Calculated properties

With RPBE, we obtain for LiNbO3 [Pna21] (-1.2% biaxial strain in the (001) plane) (remark: doubtful: it includes the strain energy of another functional's geometry) an E_strain of 9.674 meV per atom.

With DFT (PBEsol), we obtain for VHfSiGe [#25] a volume of 15.8 A^3/atom.

With DFT (PBEsol), we obtain for EuGe2-type CaSi2 ((11-20) biaxial strain, ε = -0.75%) a wavenumber of the lowest-lying optical phonon at the Brillouin zone centre (negative if imaginary) of 188.8 cm-1.

Calculations on PtTiSi2 [#6] (uniaxial strain ∥ [100]: +2%) with DFT (PBEsol) yield an electronic density of states near the Fermi level (within about 0.4 eV) of 0.619 states/eV per atom, an E_strain of 2.575 meV per atom and an axial stress under uniaxial loading (tensile positive) of 2.527 GPa.

Calculations on CdMgO2 [R-3m] with r2SCAN meta-GGA yield a CBM effective mass of 0.25 m₀.

Calculations on VLaGe4 [#22] with WC (remark: doubtful: it includes the strain energy of another functional's geometry) yield an enthalpy of formation of -0.07 eV atom⁻¹.

Calculations on NbTaN2 [#44] ((001) biaxial strain, ε = +0.8%) with PET-OMat-S (machine-learned potential) yield a volume of 11.2 A^3/atom.

With DFT-LDA, we obtain for Bi2Sb2Se3STe2 [#8] an enthalpy of formation of -0.24 eV atom⁻¹.

With Stillinger-Weber (force field), we obtain for ZnHgSeTe [#160] ((10-10) biaxial strain, ε = -3%) an E_strain of 13.60 meV per atom and a mean in-plane stress (negative in compression) of -2.715 GPa.

Calculations on Cd2PbSeTe2 [#8] with r2SCAN meta-GGA yield a wavenumber of the lowest-lying optical phonon at the Brillouin zone centre (negative if imaginary) of 12.71 cm-1.

With MACE-MPA-0 (machine-learned potential), we obtain for CdB2TiO6 [#148] a volume of 10.5 A^3/atom.

Calculations on CoNiSi2 [P21] (+1% uniaxial strain along [001]) with MACE-MPA-0 (machine-learned potential) yield an E_strain of 0.769 meV per atom and an axial stress under uniaxial loading (tensile positive) of 2.222 GPa.